Q: What does revPBE give for TiRuO₄ (Cmmm)?
A: The density of states within about 0.2 eV of the Fermi level is 0.570 states/eV per atom, the spin polarisation near the Fermi level is -37.15 % and the largest spin moment on one atom is 0.891 μB.

Task: estimate the SCAN result for a sheet of Zr2SSe2Te (Pm) (2 layers) (remark: doubtful).
Answer: density of states within about 0.2 eV of the Fermi level 0.082 states/eV per atom

Q: What does GGA-PBE give for the (110) facet of rock-salt indium mononitride (Fm3̄m) (6.6 Å thick layer)?
A: The density of states within about 0.2 eV of the Fermi level is 0.201 states/eV per atom.

Task: estimate the GGA-PBE result for the (112̄0) facet of WC-type niobium(III) nitride (P6̄m2) (8.9 Å thick layer).
Answer: density of states within about 0.2 eV of the Fermi level 0.574 states/eV per atom

Q: What does r²SCAN give for the (100) facet of dicobalt carbide (Co₂C) (Pnnm) (4.3 Å thick layer)?
A: The density of states within about 0.2 eV of the Fermi level is 0.435 states/eV per atom, the spin polarisation near the Fermi level is -48.97 % and the largest spin moment on one atom is 1.295 μB.

Q: What does AM05 give for a (100)-cut slab of TaW (around 8 angstroms thick, outermost tantalum swapped out for vanadium)?
A: The density of states within about 0.2 eV of the Fermi level is 1.167 states/eV per atom, the spin polarisation near the Fermi level is 25.86 % and the largest spin moment on one atom is 1.200 μB.

Q: What does rev-vdW-DF2 give for a sheet of PbSi4C4Sn (R3m) (1 layer)?
A: The density of states within about 0.2 eV of the Fermi level is 0.178 states/eV per atom.

Q: What does r²SCAN give for the (110) facet of Ni₂GaAl (Fm3̄m) (4.1 Å thick layer)?
A: The density of states within about 0.2 eV of the Fermi level is 0.709 states/eV per atom.

Q: What does GGA-PBEsol give for the (110) facet of NiCu₂ (Immm) (10.2 Å thick layer) (remark: doubtful)?
A: The density of states within about 0.2 eV of the Fermi level is 0.674 states/eV per atom.

Task: estimate the GGA-PBE result for the (100) surface of MoP2 (Cmc21) (9.4 Å film).
Answer: density of states within about 0.2 eV of the Fermi level 0.578 states/eV per atom

Q: What does GGA-PBEsol give for the (010) surface of TaNbC2 (C2/m) (7.9 Å film)?
A: The density of states within about 0.2 eV of the Fermi level is 0.502 states/eV per atom.

Task: estimate the GGA-PBE result for the (112̄0) facet of NiAs-type platinum monobismuthide (P6₃/mmc) (4.4 Å thick layer) (remark: doubtful).
Answer: density of states within about 0.2 eV of the Fermi level 0.460 states/eV per atom

Task: estimate the GGA-PBE result for the (110) surface of TiAuAg2 (P4/mmm) (9.5 Å film).
Answer: density of states within about 0.2 eV of the Fermi level 0.686 states/eV per atom, spin polarisation near the Fermi level 14.31 % and largest spin moment on one atom 1.234 μB

Q: What does DFT-LDA give for the (001) facet of osbornite (titanium(III) nitride) (10.5 Å thick layer)?
A: The density of states within about 0.2 eV of the Fermi level is 0.403 states/eV per atom.

Q: What does GGA-PBEsol give for TaNb3N4 (Imm2)?
A: The density of states within about 0.2 eV of the Fermi level is 0.197 states/eV per atom.

Q: What does r²SCAN give for the (112̄0) facet of WMoC₂ (P6̄m2) (5.8 Å thick layer)?
A: The density of states within about 0.2 eV of the Fermi level is 0.541 states/eV per atom.

Task: estimate the GGA-PBE result for B1 lanthanum monoselenide.
Answer: density of states within about 0.2 eV of the Fermi level 0.589 states/eV per atom and mean Fermi velocity 7.002 10⁵ m/s

Q: What does GGA-PBEsol give for the (001) facet of low-temperature covellite (copper(II) sulphide) (21.9 Å thick layer)?
A: The density of states within about 0.2 eV of the Fermi level is 0.250 states/eV per atom.

Task: estimate the WC result for a (110)-cut slab of TiFe (around 12 angstroms thick, outermost iron swapped out for ruthenium).
Answer: density of states within about 0.2 eV of the Fermi level 0.627 states/eV per atom

Q: What does GGA-PBE give for a (010)-cut slab of NbWSi₄ (t_film ≈ 12 Å, surface ∥ parent {001}_tet, As replacing the outermost Si)?
A: The density of states within about 0.2 eV of the Fermi level is 0.393 states/eV per atom.

Q: What does GGA-PBE give for the (010) surface of SrGa2In2 (Imm2) (7.3 Å film)?
A: The density of states within about 0.2 eV of the Fermi level is 0.578 states/eV per atom.

Q: What does DFT-LDA give for MoRu (P6̄m2)?
A: The density of states within about 0.2 eV of the Fermi level is 0.895 states/eV per atom and the mean Fermi velocity is 5.157 10⁵ m/s.

Q: What does GGA-PBEsol give for the (11-20) surface of KTiS2 (R-3m) (7.3 Å film)?
A: The density of states within about 0.2 eV of the Fermi level is 0.501 states/eV per atom, the spin polarisation near the Fermi level is 31.95 % and the largest spin moment on one atom is 0.931 μB.

Task: estimate the rev-vdW-DF2 result for the (010) facet of Hf₂Ti₂CN (Cmmm) (15.3 Å thick layer).
Answer: density of states within about 0.2 eV of the Fermi level 0.704 states/eV per atom